First-principles data

DFT (r2SCAN) run on ZnIrSbO6 [P42nm] finished: Zn root mean square displacement (1D RMSD) at 0 K = 0.040 Å, Ir root mean square displacement (1D RMSD) at 0 K = 0.024 Å, Sb root mean square displacement (1D RMSD) at 0 K = 0.028 Å, O root mean square displacement (1D RMSD) at 0 K = 0.053 Å
r²SCAN+rVV10 run on RbAuTe [Pmma] finished: Rb root mean square displacement (1D RMSD) at 0 K = 0.057 Å, Au root mean square displacement (1D RMSD) at 0 K = 0.042 Å, Te root mean square displacement (1D RMSD) at 0 K = 0.045 Å
DFT (r2SCAN) run on AuCr2Se4 [Fd-3m] finished: Au root mean square displacement (1D RMSD) at 0 K = 0.039 Å, Cr root mean square displacement (1D RMSD) at 0 K = 0.044 Å, Se root mean square displacement (1D RMSD) at 0 K = 0.041 Å
r²SCAN+rVV10 run on KCuS [Pnma] finished: K root mean square displacement (1D RMSD) at 0 K = 0.070 Å, Cu root mean square displacement (1D RMSD) at 0 K = 0.057 Å, S root mean square displacement (1D RMSD) at 0 K = 0.063 Å
DFT (r2SCAN) run on A15 V3Ir finished: V root mean square displacement (1D RMSD) at 0 K = 0.038 Å, Ir root mean square displacement (1D RMSD) at 0 K = 0.026 Å
DFT (r2SCAN) run on Sr2RuH6 [Fm-3m] finished: Sr root mean square displacement (1D RMSD) at 0 K = 0.042 Å, Ru root mean square displacement (1D RMSD) at 0 K = 0.036 Å, H root mean square displacement (1D RMSD) at 0 K = 0.140 Å
r²SCAN+rVV10 run on Sr3GeTe4 [Pmn21] finished: Sr root mean square displacement (1D RMSD) at 0 K = 0.046 Å, Ge root mean square displacement (1D RMSD) at 0 K = 0.058 Å, Te root mean square displacement (1D RMSD) at 0 K = 0.043 Å
DFT (r2SCAN) run on monoclinic Li2SnO3 [C2/c] finished: Li root mean square displacement (1D RMSD) at 0 K = 0.099 Å, Sn root mean square displacement (1D RMSD) at 0 K = 0.031 Å, O root mean square displacement (1D RMSD) at 0 K = 0.055 Å
DFT (r2SCAN) run on Y2Mo4O15 [P21/c] finished: Y root mean square displacement (1D RMSD) at 0 K = 0.037 Å, Mo root mean square displacement (1D RMSD) at 0 K = 0.037 Å, O root mean square displacement (1D RMSD) at 0 K = 0.067 Å
DFT (r2SCAN) run on NaPr(SeO4)2 [P-1] finished: Na root mean square displacement (1D RMSD) at 0 K = 0.079 Å, Pr root mean square displacement (1D RMSD) at 0 K = 0.034 Å, Se root mean square displacement (1D RMSD) at 0 K = 0.038 Å, O root mean square displacement (1D RMSD) at 0 K = 0.065 Å
DFT (r2SCAN) run on RbBe2PH2 [Cmcm] finished: Rb root mean square displacement (1D RMSD) at 0 K = 0.055 Å, Be root mean square displacement (1D RMSD) at 0 K = 0.071 Å, P root mean square displacement (1D RMSD) at 0 K = 0.055 Å, H root mean square displacement (1D RMSD) at 0 K = 0.137 Å
r²SCAN+rVV10 run on K4PtAs2 [R-3m] finished: K root mean square displacement (1D RMSD) at 0 K = 0.070 Å, Pt root mean square displacement (1D RMSD) at 0 K = 0.041 Å, As root mean square displacement (1D RMSD) at 0 K = 0.054 Å
r²SCAN+U run on CsVF4 [P2/c] finished: Cs root mean square displacement (1D RMSD) at 0 K = 0.047 Å, V root mean square displacement (1D RMSD) at 0 K = 0.040 Å, F root mean square displacement (1D RMSD) at 0 K = 0.069 Å
DFT (r2SCAN) run on MgCdPu2O8 [Cmmm] finished: Mg root mean square displacement (1D RMSD) at 0 K = 0.053 Å, Cd root mean square displacement (1D RMSD) at 0 K = 0.037 Å, Pu root mean square displacement (1D RMSD) at 0 K = 0.026 Å, O root mean square displacement (1D RMSD) at 0 K = 0.060 Å
r²SCAN+rVV10 run on Bi2MgF12 [P-1] finished: Bi root mean square displacement (1D RMSD) at 0 K = 0.033 Å, Mg root mean square displacement (1D RMSD) at 0 K = 0.053 Å, F root mean square displacement (1D RMSD) at 0 K = 0.067 Å
r²SCAN+U run on Y2MnF8 [C2/m] finished: Y root mean square displacement (1D RMSD) at 0 K = 0.036 Å, Mn root mean square displacement (1D RMSD) at 0 K = 0.050 Å, F root mean square displacement (1D RMSD) at 0 K = 0.060 Å
r²SCAN+rVV10 run on Y2ScIn3Se6 [C2/m] finished: Y root mean square displacement (1D RMSD) at 0 K = 0.041 Å, Sc root mean square displacement (1D RMSD) at 0 K = 0.049 Å, In root mean square displacement (1D RMSD) at 0 K = 0.057 Å, Se root mean square displacement (1D RMSD) at 0 K = 0.045 Å
DFT (r2SCAN) run on MnAu2 [I4/mmm] finished: Mn root mean square displacement (1D RMSD) at 0 K = 0.045 Å, Au root mean square displacement (1D RMSD) at 0 K = 0.035 Å
DFT (r2SCAN) run on HfMoP [P-62m] finished: Hf root mean square displacement (1D RMSD) at 0 K = 0.028 Å, Mo root mean square displacement (1D RMSD) at 0 K = 0.030 Å, P root mean square displacement (1D RMSD) at 0 K = 0.042 Å
r²SCAN+U run on Sr6FeIr2O12 [C2/m] finished: Sr root mean square displacement (1D RMSD) at 0 K = 0.040 Å, Fe root mean square displacement (1D RMSD) at 0 K = 0.038 Å, Ir root mean square displacement (1D RMSD) at 0 K = 0.025 Å, O root mean square displacement (1D RMSD) at 0 K = 0.061 Å
DFT (r2SCAN) run on Ta10Ga6N [P-31m] finished: Ta root mean square displacement (1D RMSD) at 0 K = 0.028 Å, Ga root mean square displacement (1D RMSD) at 0 K = 0.037 Å, N root mean square displacement (1D RMSD) at 0 K = 0.052 Å
DFT (r2SCAN) run on Ti6Al2C [Fm-3m] finished: Ti root mean square displacement (1D RMSD) at 0 K = 0.046 Å, Al root mean square displacement (1D RMSD) at 0 K = 0.052 Å, C root mean square displacement (1D RMSD) at 0 K = 0.057 Å
r²SCAN+U run on BaVO3 [P1] finished: Ba root mean square displacement (1D RMSD) at 0 K = 0.036 Å, V root mean square displacement (1D RMSD) at 0 K = 0.039 Å, O root mean square displacement (1D RMSD) at 0 K = 0.057 Å
r²SCAN+U run on YVO3 [C2/c] finished: Y root mean square displacement (1D RMSD) at 0 K = 0.037 Å, V root mean square displacement (1D RMSD) at 0 K = 0.036 Å, O root mean square displacement (1D RMSD) at 0 K = 0.055 Å